{"compound": "Fe", "space_group": "#139", "system": "+1.2% axial strain in the [001] direction", "method": "MACE-MPA-0 (machine-learned potential)", "highest Gamma-point phonon wavenumber of the calculated cell [1/cm]": 121.1}
{"compound": "La2ScAlO6", "space_group": "P4/mcc", "method": "SevenNet-0 (machine-learned potential)", "highest Gamma-point phonon wavenumber of the calculated cell [1/cm]": 754.5, "energy relative to the ordered I4/m structure [meV per atom]": 19.00}
{"compound": "Sc₂GaAl₂Sb₅ (scandium gallium aluminum antimonide)", "space_group": "#9", "method": "PET-OMat-S+D3(BJ) (machine-learned potential)", "highest Gamma-point phonon wavenumber of the calculated cell [1/cm]": 313.1, "energy relative to the ordered Imm2 structure [meV per atom]": 2.500}
{"compound": "NaNbO3", "space_group": "R3c", "method": "DFT (PBE)", "highest Gamma-point phonon wavenumber of the calculated cell [1/cm]": 882.6}